LaHfSbO$_{6}$ (P312) (-1% equibiaxial strain in (11-20)) was studied in PBEsol, where its calculated energy gap equals 3.35 eV.